Simulation summary

WSi2 (I4/mmm), migration of the phosphorus interstitial, on the way P takes a site of Si and pushes that atom out, at the highest saddle for diffusion along [001], P next to 2 Si and 2 W by r²SCAN → shortest phosphorus-silicon distance 2.10 Å, shortest phosphorus-tungsten distance 2.20 Å, d(P–nearest ideal Si site) 1.48 Å, jump length λ of the phosphorus atom 1.43 Å